Simulation summary

Q: What does AM05 give for plutonium ruthenium osmium boride (Pu2RuOsB8) (Amm2) (remark: not the ground state)?
A: The mean density of states in a window of roughly ±0.4 eV centred on EF is 0.893 states/eV per atom, the spin polarisation in the vicinity of the Fermi level is 70.13 % and the highest spin magnetic moment among all atomic sites is 4.467 Bohr magnetons.

Q: What does DFT-PBEsol give for the (010) surface of Co6Ga5Ge (Cmmm) (6.0 Å film)?
A: The mean density of states in a window of roughly ±0.2 eV centred on EF is 0.876 states/eV per atom, the highest spin magnetic moment among all atomic sites is 0.000 Bohr magnetons and the spin polarisation in the vicinity of the Fermi level is -5.59 %.

Task: estimate the hybrid DFT (HSE06) result for Mg_Zn in Zn-In compound ZnIn7 (Fm-3m) (substituted fraction x = 1/4).
Answer: substitution energy -0.59 eV

Q: What does PET-OMat-S (machine-learned potential) give for V_P^{0} (site 3 of 4) in Al5Ga3P4As4 (R3m) (48 atoms per supercell, pure elements as reference)?
A: The defect formation energy is 3.26 eV.

Task: estimate the hybrid DFT (HSE06) result for a (001) film of Ir-Rh-Al compound Ir2RhAl8 (thickness ≈ 11 Å, indices referred to the ordered cell, Ga substituted for the outermost Al).
Answer: calculated band gap Eg 0.00 eV

Q: What does DFT (r2SCAN) give for the Co-Pt-Ni compound Co3Pt4Ni2 (C2/m)?
A: The minimum interatomic distance is 2.541 Å.

Task: estimate the PBEsol+DMFT result for Al_Ti in AlB2-type TiB2 (P6/mmm) (substituted fraction x = 1/8).
Answer: largest persistent d-electron local moment in the paramagnet 0.061 Bohr magnetons and largest instantaneous d-shell magnetic moment 1.559 Bohr magnetons

Q: What does rev-vdW-DF2 give for NbTa3SeS11 (Pm)?
A: The mean density of states in a window of roughly ±0.4 eV centred on EF is 0.229 states/eV per atom and the ΔE_mix vs. Pm Ta4SeS11 and Pm Nb4SeS11 is -0.286 meV atom⁻¹.

Q: What does r2SCAN+SOC give for the (010) surface of alpha-Nb2C (Pnma) (4.6 Å thick)?
A: The mean density of states in a window of roughly ±0.2 eV centred on EF is 0.506 states/eV per atom.

Q: What does hybrid DFT (HSE06) give for the (010) surface of Mo2AsS2 (P2_1/m) (7.9 Å thick) (remark: doubtful: it includes the strain energy of another functional's geometry)?
A: The γ_surf is 1.25 J m⁻².

Q: What does DFT-PBEsol give for the (100) surface of Zr-Mo-Ag compound Zr6MoAg (C2/m) (4.7 Å thick)?
A: The mean density of states in a window of roughly ±0.2 eV centred on EF is 1.190 states/eV per atom.

Q: What does vdW-DF-cx give for Sr_Y^{0} in strontium yttrium copper sulfide (SrYCuS3) (Cmcm) (36 atoms per supercell, pure elements as reference) (remark: doubtful: it includes the strain energy of another functional's geometry)?
A: The defect formation energy is 1.79 eV.

Q: What does hybrid DFT (HSE06) give for the (101) surface of BaCu2P2 (I4/mmm) (11.3 Å film)?
A: The calculated band gap Eg is 0.00 eV.

Task: estimate the hybrid DFT (HSE06) result for the (101) surface of lanthanum tungsten nitride (La3W2N6) (I4/mmm) (7.8 Å thick).
Answer: mean density of states in a window of roughly ±0.2 eV centred on EF 0.195 states/eV per atom

Q: What does DFT (r2SCAN) give for the (010) surface of Pd-Ni-Sn compound PdNiSn4 (P2_1/c) (13.9 Å thick)?
A: The nearest-neighbor distance averaged over all atoms is 2.571 Å, the slab thickness d between the centres of the outermost atoms is 12.60 Å and the minimum interatomic distance is 2.471 Å.

Q: What does DFT (LDA) give for Sn substituting for Ge (next to 3 Cu and 6 Sc) in ScCuGe (P31m) (1 in 9) (remark: doubtful: it includes the strain energy of another functional's geometry)?
A: The substitution energy is 0.94 eV.

Q: What does HSE03 give for the (100) surface of manganese zinc nitride (MnZn2N3) (Cmc2_1) (9.4 Å thick) (remark: not the ground state; doubtful: this k-mesh is coarse for a metal)?
A: The valence band maximum below the vacuum level is 5.21 eV.

Task: estimate the PET-OMat-S (machine-learned potential) result for the (110) surface of Sn2Pb2SSe3 (P4mm) (11.9 Å thick).
Answer: γ_surf 0.09 J m⁻²

Q: What does hybrid DFT (HSE06) give for the (100) surface of Ba-Au-Ga compound Ba2Au5Ga (I4mm) (16.3 Å thick) (remark: doubtful)?
A: The mean density of states in a window of roughly ±0.2 eV centred on EF is 0.285 states/eV per atom.

Task: estimate the hybrid DFT (HSE06) result for V_Ga^{0} in strontium tantalum gallium oxide (Sr3TaGa2O9) (P-3m1) (30 atoms per supercell, pure elements as reference) (remark: doubtful: it includes the strain energy of another functional's geometry).
Answer: defect formation energy 12.25 eV

Task: estimate the TM result for the (100) surface of Sc5GeSe5 (C2/m) (17.1 Å film) (remark: doubtful: it includes the strain energy of another functional's geometry).
Answer: γ_surf 1.42 J m⁻²

Task: estimate the DFT (r2SCAN) result for the Ca-Zn-Ga-Al compound Ca2ZnGa4Al3 (P-4m2).
Answer: mean density of states in a window of roughly ±0.4 eV centred on EF 0.197 states/eV per atom

Q: What does HSE12s give for the (11-20) surface of titanium indium tin carbide (Ti4InSnC2) (P-6m2) (4.7 Å thick)?
A: The mean density of states in a window of roughly ±0.2 eV centred on EF is 0.521 states/eV per atom.

Task: estimate the DFT (r2SCAN) result for a (110) film of Ta2S3 (about 11 Å thick, with V for the outermost Ta).
Answer: valence band maximum below the vacuum level 3.49 eV